Calculated properties

Formula; Case; Method; Nearest-neighbour Nb–As distance, charge state +2 [angstrom]; off-center displacement of Nb (charge state +2) [angstrom]; Nearest-neighbour Nb–As distance, charge state +1 [angstrom]; off-center displacement of Nb (charge state +1) [angstrom]; Nearest-neighbour Nb–As distance, charge state 0 [angstrom]; off-center displacement of Nb (charge state 0) [angstrom]
luzonite-type Ga0.75Al0.25As; Nb on the Al site, alloy with ordered site occupancies; r²SCAN; 2.50; 0.03; 2.53; 0.02; 2.55; 0.01